DFT results

Li4Sr3P4 [Immm]; r²SCAN; nearest neighbours (P–P): 2.27 Å; nearest neighbours (Li–P): 2.62 Å; nearest neighbours (Li–Sr): 3.10 Å; nearest neighbours (Sr–P): 3.10 Å
Ba3Ca3As2P4 [P-62m]; r2SCAN+rVV10; formation energy: -1.26 eV/atom
MnSeO4 [Pmn2_1]; r2SCAN+U; distance to the next valence band of its spin: 0.00 eV
NiRuSe4 [P21/c]; r²SCAN; electrons per atom (filled shells, Ni 3d): 8.6; band centre from the valence band top (filled shells, Ni 3d): -2.84 eV; electrons per atom (filled shells, Ru 4d): 7.2; band centre from the valence band top (filled shells, Ru 4d): -2.51 eV; electrons per atom (filled shells, Se 4p): 4.3; band centre from the valence band top (filled shells, Se 4p): -4.51 eV
BaCaBi4O8 [R3m]; HSE06; theoretical band gap: 2.10 eV
C11H15N3O3 [P21]; r2SCAN+rVV10; nearest neighbours (C–H): 1.08 Å; nearest neighbours (C–O): 1.24 Å; nearest neighbours (O–N): 1.24 Å; nearest neighbours (C–N): 1.34 Å; nearest neighbours (C–C): 1.37 Å
CsTl2BiF6 [P2_1/c]; r²SCAN; electrons per atom (filled shells, Bi 6s): 1.8; band centre from the valence band top (filled shells, Bi 6s): -7.42 eV; electrons per atom (filled shells, Bi 6p): 1.0; band centre from the valence band top (filled shells, Bi 6p): -4.02 eV; electrons per atom (filled shells, F 2p): 5.7; band centre from the valence band top (filled shells, F 2p): -2.82 eV
Cd2CoF6 [P4_2/mnm]; r2SCAN+U; electron mass (in the ab plane): 0.49 m_e; electron mass (along c): 0.46 m_e